## HfZrO4 [P-4m2], -2% biaxial strain in the (001) plane
r2SCAN meta-GGA results
calculated electronic band gap: 4.97 eV

## MnFePdPt [Pmm2], lattice fixed to that of MnFePdNi
DFT-LDA results
total magnetic moment per atom: 1.08 μB/atom